DFT results

the reaction CO2* → CO* + O* on Mo(110) precovered with 6.2 O per nm², 1.12 nm² cell / optB88-vdW//rev-vdW-DF2 (remark: the same calculation in rev-vdW-DF2 missed its lab check on clean surfaces' barriers; the layer rearranges into a higher form than its reference, and a lower one may exist; any barrier to entering the layer is left out) / apparent activation barrier, referenced to the gas-phase reactant: -0.60 eV
dissociation of adsorbed NH3 into adsorbed NH2 and H on C2H5-precovered Ru(10-15) (5.9 C2H5 per nm²), 1.35 nm² of surface per periodic cell / RPBE//rev-vdW-DF2 (remark: the layer has a lower arrangement that the search missed; the layer rearranges into a higher form than its reference, and a lower one may exist; the search may have missed a lower arrangement of the layer; any barrier to entering the layer is left out) / apparent activation barrier, referenced to the gas-phase reactant: 1.19 eV
the reaction HCOOH* → COOH* + H* on Rh(111) precovered with 3.0 CH2CHCH2 per nm², 1.01 nm² cell / RPBE//rev-vdW-DF2 (remark: any barrier to entering the layer is left out) / apparent activation barrier, referenced to the gas-phase reactant: 0.92 eV
the reaction N2H4* → NH2NH* + H* on Ir(111) precovered with 1.2 (MeCp) per nm², 1.61 nm² cell / RPBE//rev-vdW-DF2 (remark: any barrier to entering the layer is left out) / apparent activation barrier, referenced to the gas-phase reactant: 0.27 eV
reaction Si3H8* → SiH3SiH2* + SiH3* on Si-terminated tetragonal MoSi2(112) precovered with 16.9 Si per nm², 1.24 nm² of surface per periodic cell / r2SCAN+rVV10//rev-vdW-DF2 (remark: the same calculation in rev-vdW-DF2 missed its lab check on clean surfaces' barriers; the layer has a lower arrangement that the search missed; the surface itself rearranges; counts from the reactant's rearranged layer) / apparent activation barrier, referenced to the gas-phase reactant: 0.08 eV / difference in gas-referenced transition-state energy between the covered and clean surfaces (covered − clean): 0.11 eV